DFT results

Formula & Space group & Case & Theory & Remark & Result \\
\hline
amorphous InGaZnO₄ cooled from the melt at 3 K/ps & - & O atom (bonded to 1 In, 1 Ga and 1 Zn at 1.88 to 2.09 Å), defect-free, melt-quenched sample 3 & r2SCAN with semicore states & such values missed their lab check; a learned potential made the glass & ¹⁷O quadrupolar coupling constant C_Q 4.29 MHz \\
rutile (titanium dioxide) & - & interstitial ruthenium atom, under the most favourable growth conditions for the dopant, Δμ_Ru = 0 eV relative to the elemental phase & r2SCAN with HSE06 band edges & a lower state may be missing; an unsure finite-size correction; not checked against measurements & defect formation energy of the +6 charge state for EF at the valence band edge -8.27 eV; defect formation energy of the +5 charge state for EF at the valence band edge -7.71 eV \\
amorphous Al2O3 with 7.2 OH per nm² & - & CF3COOH adsorbed, 1.11 nm² cell & transition-state theory on optB88-vdW//r2SCAN+rVV10 & not checked against measurements; one patch of a glass that a learned potential made; the slab has a lower form & Arrhenius activation energy of molecular desorption at 250 °C 1.36 eV; log10 of the rate constant for non-dissociative desorption in s⁻¹ at 150 °C 2.1; log10 of the rate constant for non-dissociative desorption in s⁻¹ at 250 °C 5.2; log10 of the rate constant for non-dissociative desorption in s⁻¹ at 350 °C 7.3; log10 of the rate constant for non-dissociative desorption in s⁻¹ at 450 °C 8.8 \\
an O vacancy in amorphous In-Ga oxide (In:Ga = 2:1) & - & 180-atom sample no. 3 & r²SCAN & a learned potential made the glass; not checked against measurements & mean ΔE over all O sites (local relaxation only, reference: most stable form found), charge +2 1.61 eV; std. dev. of the energy over all O sites, charge +2, locally relaxed structures 0.67 eV \\
amorphous organosilica (SiCOH) with a quarter of its siloxane linkages replaced by Si-CH₂-Si (represented by Si₃₂C₁₆O₄₈H₃₂) & - & reaction Si-O + H2 → Si-H + H-O of one molecule with one Si-O bond, for one 1.63 Å Si–O bond selected for low transition-state energy, attacked Si coordinated by 3 O and 1 C, leaving O by 2 Si, Si–O–Si angle 138° & PBE0-D3(BJ) on r2SCAN+rVV10 geometries & the same calculation in r2SCAN+rVV10 missed its lab check on reaction energies; the glass is a bond-switching model & reaction energy relative to the gas-phase molecule and the pristine glass (negative = exothermic) 0.96 eV \\
bare GaAs(110) & - & etch step HF(g) → F (on 1 Ga) + H (on 1 As) (HF splitting its H-F bond, starting over Ga and As), 1.35 nm² cell & r2SCAN+rVV10 & - & zero-point energy correction to the barrier relative to the adsorbed reactant -0.13 eV; zero-point vibrational energy (ZPVE) contribution to the transition state energy relative to isolated reactants -0.08 eV; ΔE_ZPE of adsorption into the pre-reaction state 0.05 eV; ΔZPE_rxn (separated reactants → product) 0.00 eV \\
gaseous GaMe2(dmp) & - & name: (3-dimethylaminopropyl)dimethylgallium & binary-encounter-Bethe (BEB) theory on Hartree-Fock orbitals with an ωB97M-V threshold & not checked against measurements & Maxwellian-averaged ionization rate coefficient at an electron temperature of 2 eV 6.3e-16 m³/s; Maxwellian-averaged ionization rate coefficient at an electron temperature of 3 eV 4.7e-15 m³/s; Maxwellian-averaged ionization rate coefficient at an electron temperature of 5 eV 3e-14 m³/s; Maxwellian-averaged ionization rate coefficient at an electron temperature of 10 eV 1.6e-13 m³/s \\
SnO2 (P42/mnm) with Mo on 6.25% of the Sn sites (1.7×10²¹ cm⁻³) & - & periodic array of neutral dopants, at the undoped r2SCAN lattice, no spin-orbit coupling & TASK on r2SCAN geometries & not checked against measurements & net magnetisation per impurity atom 2 Bohr magnetons; Mo local moment 1.81 Bohr magnetons; magnetic moment on the nearest neighbors of Mo -0.12 Bohr magnetons \\
B-doped Σ13 (510)[001] symmetric tilt grain boundary of bcc Mo & - & interstitial segregant, 1.32 atoms/nm² of boundary & r2SCAN + Landauer transport & this method missed its lab check on pure metals' clean boundaries; may not be converged & solute-induced increase in specific grain boundary resistance -0.042 fΩ m²; areal resistance 0.546 fΩ m²; R̄ 40.2 %; specific Landauer conductance (per unit area) 0.7367 ×10¹⁵ S/m² \\
Si₃N₄ (silicon nitride) & P6₃/m & β-Si₃N₄ structure, uniaxial strain perpendicular to (0001), in-plane lattice parameters fixed & r²SCAN & on a k-mesh that may miss the band edges & calculated bandgap under a tensile strain of 15% 2.45 eV; calculated bandgap under a tensile strain of 18% 2.16 eV; calculated bandgap under a tensile strain of 21% 1.94 eV; calculated bandgap under a tensile strain of 24% 1.75 eV; calculated bandgap under a tensile strain of 27% 1.42 eV; calculated bandgap under a tensile strain of 30% 1.13 eV \\
aqueous conversion of [Al(C6H16NO3)(OH)(H2O)4]³⁺ (octahedral, singlet, ligand bound by 1 alcohol OH, protonated at alcohol O ×2, amine N and coordinated alcohol O) to [Al(C6H15NO3)(H2O)5]³⁺ (octahedral, singlet, ligand bound by 1 alcohol O, protonated at alcohol O ×2 and amine N) & - & balanced by liquid water; ligand, in any protonation state: triethanolamine & LC-ωPBE-D3(BJ)/SMD//B3LYP-D4 with no outer waters & not checked against measurements & ΔG⦵ at 25 °C 17.3 kJ mol⁻¹ \\
gas-phase dissociative electron attachment e⁻ + Si(CH2SiMe3)Cl3 → Si(CH2SiMe3)Cl2⁻ + Cl & - & - & PBE0-D3(BJ)//ωB97X-D3(BJ) & not checked against measurements & thermochemical threshold Eth(0 K) 2.59 eV \\
clean Ru(0001) & - & ordered monolayer of the alkyne C6H10 (R-C≡CH → RCC* + ½ H2, R = butyl), areal density 3.97 nm⁻², 1-molecule supercell & rev-vdW-DF2 & this kind of calculation missed its lab check; such changes were mostly too negative & coating-induced work function change -1.29 eV \\
ZnS (zinc sulfide) & F4̄3m & (1 1 1) surface plane, 18.7 Å slab model cleaved between layers separated by 2.34 Å to expose zinc and sulfur on opposite faces, atomic positions optimized in the 1×1 cell & r²SCAN & may depend on the slab's thickness; on a k-mesh that may miss the band edges & calculated slab Eg (incl. surface states) 0.00 eV \\
monoclinic (P21/c) ZrO2 with Y on 6.25% of the cation sites and compensating vacancies on 1.56% of the O sites & - & clamped to the polar phase's (001) plane at -2% biaxial strain, in its own lowest orientation, one quasi-random Zr30Y2O63 cell & r2SCAN+rVV10 & not checked against measurements & film energy relative to the polar orthorhombic phase (Pca2_1) film -10.1 meV per formula unit \\
wurtzite-structure AlN with 25% of its cation sites occupied by Dy & - & no applied stress, one SQS realization with cell contents Al₃₆Dy₁₂N₄₈ & LDA & not checked against measurements & a-axis lattice constant 3.260 Å; unit-cell parameter c 5.084 Å \\
wurtzite AlN with Y on 33.3% of the cation sites & - & stress-free, one quasi-random Al32Y16N48 cell, uniform polarization reversal through the layered hexagonal structure & GGA-PBEsol & not checked against measurements & ferroelectric switching barrier 166.6 meV per formula unit; energy of the switched state relative to the initial state, with the dopant sites unchanged 1.2 meV per formula unit \\
isolated neutral O–Nb atom pair & - & lowest state found, positive when the dipole vector (− to +) points toward Nb & scalar-relativistic r2SCAN & - & dipole moment at R = 0.45 Å 1.27 D; dipole moment at R = 0.5 Å 1.01 D; dipole moment at R = 0.6 Å 1.06 D; dipole moment at R = 0.7 Å -0.03 D; dipole moment at R = 0.8 Å -4.06 D; dipole moment at R = 0.9 Å -3.60 D \\
a-GaZnO (Ga:Zn = 1:5) & - & Ga atom (neighbours O at 1.80, 1.84, 1.87 and 1.90 Å; nearest metal Zn at 2.69 Å; 2.67 Å from the defect) at an O vacancy holding two H (charge +1; as two H on metals; the missing O was bonded to 2 Ga and 1 Zn; nearest metals Ga at 1.7 Å, Zn at 1.8 Å, Ga at 2.9 Å, Zn at 3.5 Å and Zn at 3.5 Å) & r²SCAN & a learned potential made the glass; this method's Ga and In couplings were 30 to 70% too small in two measured radicals; the isotropic part lacks core polarization; this form is never the stable one in HSE06 & isotropic component of the ⁶⁹Ga hyperfine coupling tensor -33.2 MHz; ⁶⁹Ga hyperfine tensor eigenvalue closest to zero -32.8 MHz; intermediate-magnitude ⁶⁹Ga A-tensor principal component -33.2 MHz; largest-magnitude principal component of the gallium-69 hyperfine interaction -33.7 MHz \\
vapor-phase elimination of atomic H from IrHCl to give IrCl & - & - & ωB97M-V//ωB97X-D3(BJ) & not checked against measurements & dissociation energy at 0 K 2.83 eV \\
amorphous phase of In-Ga-Zn-O with 2:1:1 cation stoichiometry & - & O atom (bonded to 2 In and 1 Ga; 3.96 Å from the defect) at interstitial H (charge -1; as H on metal; nearest metals In at 1.9 Å, In at 1.9 Å, In at 2.9 Å, Zn at 3.3 Å and Ga at 3.4 Å) & LAK on r2SCAN geometries & such values missed their lab check; a learned potential made the glass; usually not the lowest form at this charge & ¹⁷O quadrupolar coupling constant C_Q 4.35 MHz \\
gas-phase dissociation AlMe3(CO) → AlMe2(CO) + CH3 & - & - & r2SCAN-D4//ωB97X-D3(BJ) & not checked against measurements & dissociation energy at 0 K 2.61 eV \\
gas-phase reaction MgCl(OtBu) → MgCl + OtBu & - & - & r2SCAN-D4//PBE0-D3(BJ) & not checked against measurements & BDE_298 373.7 kJ mol⁻¹ \\
gaseous SnMe3(acac) & - & name: (acetylacetonato)trimethyltin & ωB97M-V//ωB97X-D3(BJ) & - & energy of the optimised cation relative to the vertically ionised molecule -0.88 eV \\